Computed values

At the r²SCAN level, ZrCoH3 (zirconium cobalt hydride) (Cmcm, #63) shows a bulk modulus K of 149 GPa.
At the r²SCAN level, B5Dy9S21 (R3, #146) shows a bulk modulus K of 74 GPa.
At the r2SCAN+U level, Li2TiSiO5 (lithium titanium silicate) (P4/nmm, #129) shows a bulk modulus K of 114 GPa.
At the r2SCAN+U level, NiO6TeTi (P-31c, #163) shows a bulk modulus K of 150 GPa.
At the r²SCAN level, Zr2TaC2 (P-3m1) shows a bulk modulus K of 171 GPa.
At the r²SCAN level, Sc3AlN (Pm-3m) shows a bulk modulus K of 116 GPa.
At the r2SCAN+U level, thallium scandium chromium oxide (TlScCr2O8) (C2/m, #12) shows a bulk modulus K of 29 GPa.
According to r²SCAN, magnesium scandium chromium selenide (Mg2ScCr3Se8) (R-3m, #166) has a bulk modulus K of 68 GPa.